Calculations on a surface Si atom (bonded to O and 2 Si, and to O of the adsorbate; 1.4 Å below the adsorbate-free surface's top heavy atom) beside reacted acetylacetone (enol) (inserted into a surface Si-Si bond) on OH/H-terminated Si(100)-(2×1) (one of each per dimer, all OH on the same side of the dimer row) (θ = 0.85 nm⁻²) with HSE06 ΔSCF on r2SCAN+rVV10 geometries (remark: other products may be lower) yield a Si 2p3/2 binding energy (referenced to the vacuum level of the adsorbate-free surface, calibrated to one measured line) of 105.47 eV and a Si 2p3/2 binding energy shift relative to the substrate peak of 1.79 eV. With PBEsol ΔSCF on r2SCAN+rVV10 geometries, we obtain for a surface Si atom (bonded to 4 O, and to O of the adsorbate; 1.0 Å below the adsorbate-free surface's top heavy atom) beside intact adsorbed AlMe2(OiPr) on dried amorphous SiO2, with strained, exposed Si and 1.4 free OH per nm² (coverage 0.69 per nm²) (remark: its lab check passed, but had no case like this; one small patch, and a learned potential made the glass; the surface is metastable, as it has a lower form; at best metastable, as a reacted form is lower) a Si 2p3/2 binding energy (referenced to the vacuum level of the adsorbate-free surface, calibrated to one measured line) of 108.79 eV and a Si 2p3/2 binding energy shift relative to the substrate peak of 0.22 eV.